DFT results

Crystal  Space group  Case  Functional  Remark  Result
ZnO  -  point defect Rh_Zn, charge 0, spin 3/2, about C3v symmetry, nucleus: Zn with 4 O at 1.96 to 1.98 Å, 3.27 Å from the atom with the most spin, mean of 6 alike  r2SCAN on HSE06 geometries  the isotropic part lacks core polarization  ⁶⁷Zn Fermi contact parameter a -0.83 MHz; axial hyperfine parameter b(⁶⁷Zn) (where A∥ = a + 2b) -0.24 MHz
fluorinated m-HfO2(-111) at a coverage of 18.3 F atoms nm⁻²  -  surface Hf atom (bonded to 4 F and O, and to 2 O of the adsorbate; 0.3 Å above the adsorbate-free surface's top heavy atom) beside intact adsorbed Si(OEt)4, surface coverage 0.76 nm⁻²  PBEsol ΔSCF on r2SCAN+rVV10 geometries  its lab check passed, but had no case like this; the surface is metastable, as it has a lower form; its calibration, in a metal, may not carry over; a bond of the surface opens; less sure for a transition metal in a compound  Hf 4f7/2 core-level binding energy (CLBE, from the surface's pre-adsorption vacuum level, aligned to one measured peak) 24.13 eV
WN  Pm-3m, No. 221  V_W–Ar complex, Ar coordinated by 3 W and 7 N, host N displaced from the lattice sites  PBEsol on rescaled r2SCAN geometries  not checked against measurements; the lowest interstitial has a host atom off its site, which may take a high barrier to reach; in the undisturbed crystal it would dissolve less, bind to vacancies much more strongly and perhaps move faster; the small cell strains the interstitial, raising its energy  interstitial Ar–vacancy binding energy without zero-point correction (positive = attractive) 5.70 eV; Eb(Ar–vacancy) for interstitial Ar (positive = bound, incl. r²SCAN ZPE) 5.70 eV
transition state of the gas-phase ligand exchange Ni(CH2CHCH2)Cp + Al(C2H5)3 → Ni(C2H5)Cp + Al(CH2CHCH2)(C2H5)2  -  S = 0 pathway, step 1 of 2  ωB97X-D3(BJ)  spin-contaminated  Ni–C distance (bond broken in the reaction) 2.05 angstrom; Mayer bond order of the reaction's scissile Ni–C bond 1.53; Al–C distance (bond broken in the reaction) 2.02 angstrom; Mayer bond order of the reaction's scissile Al–C bond 0.82; r(Ni–C) for the bond made in the reaction 2.57 angstrom; Ni-C Mayer bond order (bond formed by the reaction) 0.22